{"formula": "Ti6RhC4", "sg": "Cmcm", "xc": "r2SCAN", "heat of formation [eV/atom]": -0.90}
{"formula": "Mg₂Nb₂O₇", "sg": "C2/m", "xc": "HSE06", "calculated energy band gap [eV]": 4.98}
{"formula": "Tl2Ba2CuO6", "sg": "I4/mmm", "xc": "r2SCAN", "total magnetic moment per atom [μ_B/atom]": 0.00}
{"formula": "Sc₅Ge₂As", "sg": "I4/mcm", "xc": "r2SCAN", "product of resistivity and electron mean free path along the least favourable axis [×10⁻¹⁶ Ω m²]": 29.1, "current spin polarisation P [%]": 20}